According to revM06, KNa2POS3 [Cm] has a calculated smallest direct gap of 5.940 eV.